Simulation summary

According to WC, Cu2Sr3Ge3 in Cmcm has a density of states N(E) averaged over approximately EF ± 0.4 eV of 0.509 states/eV per atom.
According to PBEsol, a NiLaGe(100) slab in P4/nmm (10.5 Å thick) has a calculated Eg of 0.0 eV.
At the PET-OMat-S (machine-learned potential) level, the point defect Hf(Zr) in CrB-type AlZr (1-in-12 replacement) shows a substitutional energy of 0.2 eV.
At the PET-OMat-S (machine-learned potential) level, TaHfC2 in P4/nmm shows a compression modulus of 269 GPa.